Computed values

At the ωB97X-D3(BJ) level, gaseous GeHMeCl⁻ (singlet, anion of: chlorohydrido(methyl)germanium) shows a zero-point energy correction of 1.186 eV, a lowest harmonic frequency of 148 cm⁻¹ and a highest harmonic frequency ω_max of 3127 cm⁻¹.
At the ωB97X-D3(BJ) level, gaseous PClBr2 (name: dibromochlorophosphine) shows a zero-point energy correction of 0.116 eV.